Nb2Cr2CN in P4mm was studied in RPBE, where its DOS near EF (about ±0.2 eV) equals 0.400 states/eV per atom.